{"compound": "chlorinated α-Al₂O₃(0001) (terminal Cl density 5.1 nm⁻², bridging OH density 5.1 nm⁻²)", "system": "reaction O-H* + BCl3 → O-BCl2* + HCl (first ligand exchange), 1.37 nm² supercell", "method": "r2SCAN+rVV10", "remark": "this method missed its lab check on barriers; other bonds change too", "E(TS) − E(adsorbed products) [eV]": 0.85}
{"compound": "H/Ge(001)-(2×1), H-covered everywhere but the reaction site", "system": "reaction SiH2Cl2(g) → SiH2Cl* + Cl* (dissociative adsorption; SiH2Cl goes to the Ge atom and Cl to the B atom) at the two atoms of one dimer (bare Ge and bare B), 2.56 nm² surface cell", "method": "r2SCAN+rVV10", "remark": "this method missed its lab check on barriers; its electronic state is in doubt", "activation energy for the back reaction [eV]": 1.27}
{"compound": "OH-functionalized amorphous SiO₂ at 4.1 OH/nm²", "system": "etch step (*O)SiF3 + HF(g) + MeOH(g) → *OH + CH3OH(g) + SiF4(g) (HF breaking the last Si-O back bond, with MeOH as the proton's relay; once the site has reacted with 2 HF), scission of the 1.60 Å bond at the Si with starting bonds Si-F 1.56, 1.57, 1.57 Å and Si-O 1.60 Å, in-plane cell area 1.45 nm²", "method": "RPBE//r2SCAN+rVV10", "remark": "r2SCAN+rVV10 missed its lab check on barriers; a higher saddle may lie on the way; a lower path may exist; one patch of a glass that a learned potential made; one site of one small amorphous model; the saddle covers only a later part of the step; the saddle covers only part of the step; the surface is metastable, as it has a lower form", "Ea,rev (from an intermediate) [eV]": 0.49}
{"compound": "O monovacancy near the interface of HfO₂-capped, Ga-terminated GaAs(001)", "system": "0.1 Å into the GaAs from interface 1, the upper cation-terminated (001) face of GaAs against HfO2, total charge 0, reaction: the O vacancy + H2 → 2 H on its cations", "method": "HSE06", "remark": "one path at one site in one model; the products have a lower arrangement; not checked against measurements", "barrier height for the reverse reaction [eV]": 1.18, "EFS − EIS [eV]": 0.33}
{"compound": "slab of Si(100)-(2×1) with one NH₂ and one H bonded to every dimer, NH₂ lining one side of the row and H the other", "system": "etch step (*Si)2(*SiH)Si(NH2) + HF(g) + HF(g) → (*Si)2(*SiH)SiF + HF(g) + NH3(g) (HF replacing NH2, with a second HF as the proton's relay), 1.18 nm² surface cell", "method": "HSE06-D3(BJ)//r2SCAN+rVV10 with a ωB97M-V cluster correction", "remark": "r2SCAN+rVV10 missed its lab check on barriers; a higher saddle may lie on the way; the saddle covers only a later part of the step; the saddle covers only part of the step", "E(TS) − E(adsorbed products) [eV]": 0.24}
{"compound": "a Ga dangling bond (backed by two As and one O) near the interface of Al2O3 on Ga-terminated GaAs(001)", "system": "0.8 Å into the GaAs from interface 1, the upper cation-terminated (001) face of GaAs against Al2O3, total charge 0, reaction: among the atoms of Ga-H + HF, a step that breaks Ga-H, Al-O, Al-O, O-Al and F-H and forms Ga-O, O-Al, O-Al, Al-F, Al-F, Al-O, Al-O and H-H", "method": "r2SCAN+rVV10", "remark": "one path at one site in one model; a more direct path may be much lower; the products have a lower arrangement; not checked against measurements", "barrier height for the reverse reaction [eV]": 1.39}
{"compound": "arsenic dangling bond with two Ga and one In back-bond neighbors near the interface between Al₂O₃ and In₀.₅Ga₀.₅As(110)", "system": "1.1 Å into the In0.5Ga0.5As from interface 2, the lower (110) face of In0.5Ga0.5As against Al2O3, total charge 0, reaction: As-H → bare As + H in a nearby bond", "method": "HISS", "remark": "one path at one site in one model; the bonds that change differ from those named; the products have a lower arrangement; not checked against measurements", "barrier height for the reverse reaction [eV]": 0.59, "EFS − EIS [eV]": 0.44}
{"compound": "a Ge dangling bond (backed by three O) near the interface of nitrided GeO2 on Ge(001)", "system": "5.1 Å into the amorphous GeO2 from interface 1, total charge 0, reaction: Ge• + HF → Ge-F + H", "method": "HISS", "remark": "one path at one site in one model; the released atom ends up bonded, not free; an end point may not be fully relaxed; more than one step, with one saddle converged; the path dips below its end; not checked against measurements", "barrier height for the reverse reaction [eV]": 1.91}
{"compound": "(0001) surface of β-Si₃N₄ terminated by F (6.0 nm⁻²) and NH (6.0 nm⁻²)", "system": "etch step (*N)2(*NH)SiF + HCl(g) → (*N)(*NH)SiClF + *NH (HCl breaking the Si-N back bond (to *N)), 1.50 nm² surface cell", "method": "r2SCAN+rVV10", "remark": "this method missed its lab check on barriers; a higher saddle may lie on the way; the saddle covers only a later part of the step; the saddle covers only part of the step", "energy barrier for the reverse reaction [eV]": 0.06}
{"compound": "•Si≡Si_2O defect in the near-interface region of HfO₂/SiO₂ on (001)-oriented Si (structural model 2)", "system": "0.5 Å into the Si from interface 1, the upper (001) face of Si against SiO2, total charge 0, reaction: Si• + HF → Si-F + H", "method": "r²SCAN", "remark": "one path at one site in one model; the released atom ends up bonded, not free; not checked against measurements", "barrier height for the reverse reaction [eV]": 3.03}
{"compound": "hydroxylated anatase TiO₂(001) with 4.7 terminal OH/nm²", "system": "reaction O-H* + SiH3(NiPr2) → O-SiH3* + HNiPr2 (first ligand exchange), 1.28 nm² surface cell", "method": "RPBE//r2SCAN+rVV10", "remark": "r2SCAN+rVV10 missed its lab check on barriers; a barrierless path may exist; a higher saddle may lie on the way; the saddle covers only a later part of the step; the saddle covers only part of the step", "reverse activation barrier measured from the adsorbed final state [eV]": 0.42}
{"compound": "an O vacancy near the interface of SiO2 on the polar faces of 4H-SiC", "system": "3.5 Å into the amorphous SiO2 from interface 1, the Si face, (0001), of 4H-SiC against SiO2, total charge 0, reaction: Si-Si + a free H atom → Si• + H-Si, or a bridge of H", "method": "r²SCAN", "remark": "one path at one site in one model; the products have a lower arrangement; not checked against measurements", "barrier height for the reverse reaction [eV]": 2.04}
{"compound": "V_O defect in the interface region of Al₂O₃ on Al₀.₂₅Ga₀.₇₅N(0001)", "system": "1.1 Å into the amorphous Al2O3 from interface 1, the Ga face, (0001), of Al0.25Ga0.75N against Al2O3, total charge +2, reaction: H in the O vacancy + H on a nearby anion → the vacancy + H2", "method": "r²SCAN", "remark": "one path at one site in one model; not checked against measurements", "barrier height for the reverse reaction [eV]": 0.22}
{"compound": "otherwise H-terminated Ge(110)", "system": "reaction Si2H5* + H* → SiH2* + SiH4(g) (elimination from an adsorbed fragment; the group's SiH3 leaves with the other site's H) at two bonded surface atoms (Ge-Si2H5 and Ge-H), 1.36 nm² surface cell", "method": "HSE06-D3(BJ)//r2SCAN+rVV10", "remark": "not checked against measurements; other bonds change too", "reverse activation barrier measured from the adsorbed final state [eV]": 0.70}
{"compound": "a Ge dangling bond (backed by three Ge) near the interface of Al2O3 on Ge(001)", "system": "0.6 Å into the Ge from interface 2, the lower (001) face of Ge against Al2O3, total charge -1, reaction: Ge-H + H in a bond of the channel → bare Ge + H2", "method": "r²SCAN", "remark": "one path at one site in one model; the bonds that change differ from those named; the products have a lower arrangement; not checked against measurements", "barrier height for the reverse reaction [eV]": 1.10, "EFS − EIS [eV]": -0.56}
{"compound": "otherwise pristine GaAs(001)-(2×4)β2", "system": "reaction C2H5* → H* + C2H4(g) (β-hydride elimination; the group's β H atom goes to a surface Ga atom that is bonded to its site) at the two atoms of one dimer (As-C2H5 and bare As), dimer of the uppermost layer, lateral cell area of 2.55 nm²", "method": "RPBE//r2SCAN+rVV10", "remark": "not checked against measurements; the saddle covers only part of the step", "Ea,rev (largest minimum-to-saddle rise) [eV]": 0.59}